DFT results

Calculations on Ta3VO10 (space group P1) with HSE06 yield a computed band gap E$_g$ of 3.62 eV. Calculations on tetragonal InCu$_2$Mg$_3$ (space group P4/mmm) with MS0 yield a computed band gap E$_g$ of 0.00 eV. With HSE06+D3(BJ), we obtain for monoclinic SnZrTiS$_6$ (space group Cm) (under biaxial strain of +1.6% in the (001) plane, other dimensions fixed) a computed band gap E$_g$ of 1.15 eV. With HSE06, we obtain for orthorhombic BiLi$_2$Na (space group Immm) a computed band gap E$_g$ of 0.82 eV. With HSE06, we obtain for monoclinic Ca$_6$Se$_3$TeS$_2$ (space group C2/m) a computed band gap E$_g$ of 2.85 eV. With HSE06, we obtain for rhombohedral ordered In$_{0.25}$Ga$_{0.75}$As (space group R3m) a computed band gap E$_g$ of 0.74 eV. Measurements on In0.25Ga0.75As (alloy, F-43m) find a band gap of 1.18 eV (film, strained on GaAs, optical measurement). Calculations on tetragonal MnRb$_2$I$_4$ (space group I4/mmm) with HSE06 yield a computed band gap E$_g$ of 3.63 eV. Calculations on monoclinic ordered WSe$_{0.25}$Te$_{1.75}$ (space group Cm) with GW (G0W0 from HSE06) yield a computed band gap E$_g$ of 1.34 eV. Calculations on BaSr (space group Pmmn) with HSE12s yield a computed band gap E$_g$ of 0.00 eV. With SOGGA, we obtain for monoclinic ordered In$_{0.75}$Ga$_{0.25}$P$_{0.25}$Sb$_{0.75}$ (space group Pm) (+3% [001]/[010] shear strain) a computed band gap E$_g$ of 0.00 eV. With DD-r2SCANH, we obtain for orthorhombic AlKSeTe (space group I2$_1$2$_1$2$_1$) a computed band gap E$_g$ of 4.18 eV. With CAM-B3LYP, we obtain for tetragonal InRbS$_2$ (space group I4/mcm) (at the lattice parameters of KInS$_2$) a computed band gap E$_g$ of 6.06 eV. With r2SCAN+D3(BJ)-ATM, we obtain for orthorhombic LuLaS$_3$ (space group Pnma) a computed band gap E$_g$ of 2.61 eV. With HSE06, we obtain for trigonal YLa$_3$Se$_6$ (space group P3m1) a computed band gap E$_g$ of 2.40 eV. With HSE03+SOC, we obtain for tetragonal ZnCuAgSiS$_4$ (space group I$\bar{4}$) a computed band gap E$_g$ of 2.14 eV. Calculations on orthorhombic Al$_3$TaW$_2$ (space group Cmmm) with OFR2 yield a computed band gap E$_g$ of 0.00 eV. With HSE06, we obtain for 2H-molybdenum ditelluride (space group P6$_3$/mmc) (uniaxial strain ε = -0.5% along [0001]) a computed band gap E$_g$ of 1.17 eV. Experiment gives unstrained MoTe2 (2H, P63/mmc) a band gap of 1.0 eV (bulk, indirect). With HSE06, we obtain for orthorhombic NiRhIrZr (space group Pmmm) a computed band gap E$_g$ of 0.00 eV. With revM06, we obtain for monoclinic SnGe$_5$S$_2$Te$_4$ (space group Cm) a computed band gap E$_g$ of 1.88 eV. Calculations on orthorhombic PtTiSi (space group Pnma) with HSE06 yield a computed band gap E$_g$ of 0.00 eV. Calculations on tetragonal CoTi$_2$ (space group I4/mmm) (pressure: 4 GPa) with HSE06 yield a computed band gap E$_g$ of 0.00 eV. Measurements on CoTi2 (Fd-3m) at ambient pressure find a band gap of 0 eV (a metal, no gap). Calculations on orthorhombic ordered ZnSe$_{0.75}$Te$_{0.25}$ (space group Pmm2) (+3.6% [100]/[001] shear strain) with SOGGA11-X yield a computed band gap E$_g$ of 3.89 eV. With HSE06, we obtain for trigonal Al$_2$LaSi$_2$ (space group P$\bar{3}$m1) (+1% (0001) biaxial strain) a computed band gap E$_g$ of 0.00 eV. Calculations on antifluorite dicalcium stannide (uniaxial strain ε = +2% along [001]) with HSE06 yield a computed band gap E$_g$ of 0.99 eV. Experiment gives unstrained Ca2Sn (Pnma) a band gap of 0.9 eV (298 K, from conductivity slope or optical absorption edge, not stated which). Calculations on Nb2W3Al (space group R-3m) (on the lattice of Nb2V3Al) with vdW-DF3-opt2 yield a computed band gap E$_g$ of 0.00 eV. Calculations on monoclinic ordered Ba$_{0.5}$Sr$_{0.25}$Ca$_{0.25}$S (space group P2/m) (uniaxial strain ε = +0.75% along [100]) with PBEsol yield a computed band gap E$_g$ of 1.98 eV. With PBEsol, we obtain for tetragonal MoKCs$_2$BrF$_5$ (space group I4mm) (under biaxial strain of +3% in the (001) plane, other dimensions fixed) a computed band gap E$_g$ of 1.61 eV. Calculations on Zn3Se2Te (space group C222) with PBEsol+SOC yield a computed band gap E$_g$ of 0.00 eV. With HSEsol+SOC, we obtain for cubic ordered Ta$_{0.5}$Nb$_{0.5}$Mo (space group Fm$\bar{3}$m) a computed band gap E$_g$ of 0.00 eV. Calculations on orthorhombic InGaZnSc (space group Pmmm) with mBEEF yield a computed band gap E$_g$ of 0.00 eV. With HSE06, we obtain for tetragonal GaNb$_2$PbSb$_2$ (space group P$\bar{4}$m2) a computed band gap E$_g$ of 0.00 eV. With PBEsol, we obtain for tetragonal Sn$_2$ZnLa$_3$ (space group P4/mmm) a computed band gap E$_g$ of 0.00 eV.